Within DD-PBE0 on HSE06 geometries, Be on C's site next to N on C's site in C [Fd-3m] (charge +1, spin 1, about C3v symmetry, nucleus: C with 4 C at 1.49 to 1.55 Å, 1.49 Å from the atom with the most spin, mean of 3 alike) is found to have an A_iso(¹³C) of -4.58 MHz, a b(¹³C) (where A∥ = a + 2b) of 1.07 MHz and a Voronoi atomic spin population ρ of 0.008 electrons.

Within hybrid DFT (HSE06), a pair made of Al incorporated on the Si sublattice and an interstitial F atom in 4H-silicon carbide [P63mc, #186] (4H polytype, charge -1, spin 1/2, on the hexagonal site of Si, about C1 symmetry, nucleus: C with 3 Si at 1.85 to 1.87 Å and 1 Al at 1.94 Å, 3.4 Å from the atom with the most spin) (remark: this charge is never the stable one) is found to have an A_iso(¹³C) of 11.5 MHz, a b(¹³C) (where A∥ = a + 2b) of 3.78 MHz, a Voronoi atomic spin population ρ of 0.034 electrons, a s contribution to the site's PAW-sphere spin magnetisation of 0.002 electrons and a Np↑ − Np↓ in the atom's PAW sphere of 0.019 electrons.